Calculated properties

An O atom (bonded to 2 In, 1 Ga and 1 Zn; to 1 In, 1 Ga and 1 Zn without the defect; 3.56 Å from the defect) at interstitial H (charge +1; as a hydroxyl; nearest metals Zn at 2.5 Å, Zn at 2.6 Å, In at 2.7 Å, Zn at 2.9 Å and Zn at 3.0 Å) in a-InGaZnO<sub>4</sub> (cooling rate 3 K/ps) was studied in HSE06 on r2SCAN geometries (remark: such values missed their lab check; a learned potential made the glass), where its electric quadrupole coupling constant C_Q of the O-17 nucleus equals 1.98 MHz. Within r2SCAN with semicore states, an O atom (bonded to 3 In and 1 Zn at 2.05 to 2.21 Å) in amorphous In-Ga-Zn oxide (In:Ga:Zn = 4:2:3) (defect-free, quenched sample 1) (remark: such values missed their lab check; a learned potential made the glass) is found to have an electric quadrupole coupling constant C_Q of the O-17 nucleus of 2.00 MHz.